Calculations on TaW3 (#65) with r²SCAN yield an elastic tensor component C44 of 147 GPa, an elastic tensor component C55 of 132 GPa and an elastic tensor component C66 of 107 GPa.
With r2SCAN+rVV10, we obtain for Y2In2SeS3 (P3m1) an elastic tensor component C11 of 80.4 GPa, an elastic tensor component C12 of 27.7 GPa, an elastic tensor component C13 of 26.7 GPa, an elastic tensor component C33 of 87.5 GPa, an elastic tensor component C44 of 22.4 GPa and an elastic tensor component C14 of -0.8 GPa.
Calculations on YCo2Al5 (#71) with r²SCAN yield an elastic tensor component C44 of 39.5 GPa, an elastic tensor component C55 of 64.0 GPa and an elastic tensor component C66 of 80.4 GPa.
Calculations on Na4Sn4(C2O4)3F6 (#2) with r²SCAN yield an elastic tensor component C11 of 79.9 GPa, an elastic tensor component C12 of 19.4 GPa, an elastic tensor component C13 of 13.7 GPa, an elastic tensor component C22 of 39.5 GPa, an elastic tensor component C23 of 11.4 GPa and an elastic tensor component C33 of 32.8 GPa.
Calculations on IrAl3 (#194) with r²SCAN yield an elastic tensor component C11 of 271 GPa, an elastic tensor component C12 of 194 GPa, an elastic tensor component C13 of 48.8 GPa, an elastic tensor component C33 of 366 GPa and an elastic tensor component C44 of 58.8 GPa.
With r2SCAN+rVV10, we obtain for CuAu-ordered CuInTe2 an elastic tensor component C11 of 86.5 GPa, an elastic tensor component C12 of 26.2 GPa, an elastic tensor component C13 of 43.7 GPa, an elastic tensor component C33 of 71.4 GPa, an elastic tensor component C44 of 29.2 GPa and an elastic tensor component C66 of 13.0 GPa.
Calculations on ZrFeSi2 (#64) with r²SCAN yield an elastic tensor component C44 of 105 GPa, an elastic tensor component C55 of 96.4 GPa and an elastic tensor component C66 of 87.7 GPa.
With r²SCAN, we obtain for Y3NbO7 (C2221) an elastic tensor component C11 of 182 GPa, an elastic tensor component C12 of 75.9 GPa, an elastic tensor component C13 of 107 GPa, an elastic tensor component C22 of 292 GPa, an elastic tensor component C23 of 110 GPa and an elastic tensor component C33 of 307 GPa.
With r²SCAN, we obtain for Sr3Cu2Si4 (#12) an elastic tensor component C44 of 49.0 GPa, an elastic tensor component C55 of 50.6 GPa, an elastic tensor component C66 of 45.8 GPa, an elastic tensor component C15 of -6.6 GPa, an elastic tensor component C25 of -8.7 GPa and an elastic tensor component C35 of -14.4 GPa.
With r²SCAN, we obtain for YRuGeSi (#11) an elastic tensor component C11 of 241 GPa, an elastic tensor component C12 of 97.0 GPa, an elastic tensor component C13 of 68.4 GPa, an elastic tensor component C22 of 181 GPa, an elastic tensor component C23 of 85.1 GPa and an elastic tensor component C33 of 246 GPa.
With r2SCAN+U, we obtain for Sr2La2CuMnO8 (C2/m) an elastic tensor component C11 of 221 GPa, an elastic tensor component C12 of 88.1 GPa, an elastic tensor component C13 of 97.9 GPa, an elastic tensor component C22 of 274 GPa, an elastic tensor component C23 of 81.0 GPa and an elastic tensor component C33 of 261 GPa.
With r2SCAN+rVV10, we obtain for C12H14Cl4N4O2Pt (#2) an elastic tensor component C24 of 0.9 GPa, an elastic tensor component C25 of 0.1 GPa, an elastic tensor component C26 of 0.3 GPa, an elastic tensor component C34 of 3.6 GPa, an elastic tensor component C35 of -1.0 GPa and an elastic tensor component C36 of 5.7 GPa.